Within DFT (r2SCAN), gallium diffusion via vacancies in tetragonal Ti2N (P4_2/mnm, #136) (substituting for Ti, as a complex with a vacant Ti site) is found to have a local magnetic moment on Ga in the transition state of 0 Bohr magnetons, a relaxation volume at the saddle point of -0.6 Å³ and a shortest Ga-N interatomic distance at the saddle point of 2.08 Å.